DFT results

Interstitial H in cubic Y2O3 (space group Ia-3) (charge +1, atom: Y with 6 O at 2.22 to 2.36 Å and 1 H at 2.32 Å, 2.3 Å from the defect) was studied in HSE06 ΔSCF on r2SCAN geometries (remark: such values missed their lab check, which had only other elements), where its Y 3d XPS chemical shift vs. the equivalent site in the defect-free crystal equals 0.33 eV and its ΔE_B(Y 3d) relative to the perfect-crystal Y site average equals 0.30 eV.